Calculations on the reaction BH3* + Cl* → BH2* + HCl* on Rh(111) precovered with 6.0 Cl per nm² (1.01 nm² cell) with rev-vdW-DF2 (remark: not checked against measurements) yield a Δ$_r$E for separately adsorbed species of 0.31 eV. With transition-state theory on rev-vdW-DF2//r2SCAN+rVV10, we obtain for the reaction Hf(NMe2)4 → Hf(NMe2)3* + NMe2* (Hf(NMe2)4 = tetrakis(dimethylamido)hafnium) at a full inhibitor layer of 3-hexyne (bound by hexyne → C6H9* + ½ H2; 3.2 per nm²) on bare Ru(0001) (1.57 nm² cell, gas at 10 Pa) (remark: not checked against measurements; from a constrained structure, not a true saddle; with estimated vibrations) a base-10 logarithm of the unimolecular rate constant from the adsorbed state in s⁻¹ at 250 °C of -25.0. Calculations on the reaction of H$_3$O⁺(aq) with the SiGe model cluster GeH$_2$(SiH$_3$)-SiH$_3$ that hydrolyzes the Ge–Si bond (reactants plus 3 explicit H2O, etchant conc. 1 M, direct non-adduct route) with ωB97M-V/C-PCM//B3LYP-D4 (remark: this method missed its lab check) yield a Gibbs free energy of association of the separated reactants into the reactant complex at 25 °C of 45.4 kJ mol⁻¹, a Gibbs energy at 25 °C of the activated complex (formation of Ge–O, rupture of Ge–Si, 2 hydrogen transfers) taking the separated reactants as zero of 207.7 kJ mol⁻¹ and a ΔG of the product complex vs. separated reactants (25 °C) of 44.2 kJ mol⁻¹. With HSE06 on r2SCAN geometries, we obtain for an In atom (bonded to 5 O; to 6 O without the defect; 2.47 Å from the defect) at an O vacancy holding one H (charge +1; as H on metal; the missing O was bonded to 4 In; nearest metals In at 2.0 Å, In at 2.3 Å, In at 2.5 Å, In at 2.7 Å and In at 3.6 Å) in amorphous In-Ga-Zn oxide (In:Ga:Zn = 2:1:1) (remark: such values missed their lab check, which had only other elements; a learned potential made the glass) a ¹¹⁵In quadrupolar coupling constant C_Q of 363 MHz. Calculations on the second intermediate in the aqueous cleavage of the Ti-O bond of Ti(OH)3-OSi(OH)3 (a cluster model of a silicate of Ti) by H3PO4 (3 further explicit waters, etchant at 1 mol/L, a path on which the metal first binds the new group; at this point: with the bond whole and a new group other than water on the metal) with B3LYP-D4/C-PCM yield an internuclear distance of the scissile Ti–O bond to the leaving group of 2.279 angstrom. Calculations on aqueous-phase Ge-O bond scission by HF in the SiGe oxide model cluster Ge(OH)$_3$-OSiH$_3$ (3 additional explicit water molecules, 1 M etchant, associative mechanism) with PBE0-D3(BJ)/SMD//B3LYP-D4 (remark: this method missed its lab check; the change with temperature is unreliable) yield a log10 of the Eyring rate constant per bond (s⁻¹) at 80 °C and 1 M etchant of 6.0. Calculations on the gas-phase reaction W(CO)5(NCMe) → W(CO)4(NCMe) + CO (NCMe: acetonitrile) with a collision-limit estimate on ωB97M-V//PBE0-D3(BJ) (remark: not checked against measurements) yield an upper-limit estimate of log10(k$_∞$ / s⁻¹) at T = 200 °C of 0.7, an upper-limit estimate of log10(k$_∞$ / s⁻¹) at T = 300 °C of 3.9 and an upper-limit estimate of log10(k$_∞$ / s⁻¹) at T = 400 °C of 6.2. With rev-vdW-DF2, we obtain for Zn in place of one Si atom 4.6 Å below the Si-terminated NiSi2(111) surface a height of the zinc atom over the uppermost atoms of the pristine surface of -4.60 angstrom, a Zn displacement from the ideal lattice site of 0.01 angstrom, a nearest Zn–Ni separation of 2.44 angstrom, a nearest Zn–Si separation of 2.67 angstrom, a Bader charge on Zn of 0.31 e and a maximum displacement of the host atoms of 0.09 angstrom. With B3LYP-D4/C-PCM, we obtain for the fourth transition state in the aqueous oxidation of the Ge-Si bond of GeH2(SiH3)-SiH3 (a cluster model of SiGe) by H2O2 with F⁻ (3 further explicit waters, etchant at 1 mol/L, its parts already together, multistep oxidation; at this point: Ge-O forms, O-O breaks and H transfer) an internuclear distance of the scissile Ge–Si bond to the leaving group of 5.267 angstrom, a modulus of the imaginary frequency ω$_i$ of 519 1/cm, a Ge···O distance for the bond being formed of 2.758 angstrom and an entering group–reaction centre–leaving group angle of 48 °. With LAK on r2SCAN geometries, we obtain for an In atom (bonded to 6 O; to 7 O without the defect; 2.24 Å from the defect) at an O vacancy (charge +2; the missing O was bonded to 4 In; nearest metals In at 2.1 Å, In at 2.2 Å, In at 2.5 Å, In at 2.7 Å and Ga at 3.7 Å) in amorphous oxide of In and Ga in the atomic ratio 1:1 (remark: such values missed their lab check, which had only other elements; a learned potential made the glass) a ¹¹⁵In quadrupolar coupling constant C_Q of -81 MHz. With r2SCAN+rVV10 on rescaled rev-vdW-DF2 geometries, we obtain for iodine incorporated substitutionally at one lattice site 4.0 Å into ferromagnetic nickel from its (111) surface (remark: the same calculation in rev-vdW-DF2 missed its lab check on pure metals) an E$_{sub}$ (I from HI(g) − ½ H$_2$(g), Ni to FM bulk Ni) of 2.69 eV. Calculations on a vacancy of Ge next to interstitial H in rutile GeO2 in P42/mnm (charge -3) with r2SCAN (remark: such values missed their lab check) yield a ΔE$_B$(Ge 2p) w.r.t. perfect bulk (initial-state approx., 1 atom, 3.3 Å from defect center) of -1.09 eV, a ΔE$_B$(Ge 2p) w.r.t. perfect bulk (initial-state approx., 1 atom, 3.7 Å from defect center) of -1.11 eV and a ΔE$_B$(Ge 2p) w.r.t. perfect bulk (initial-state approx., 1 atom, 3.9 Å from defect center) of -1.17 eV.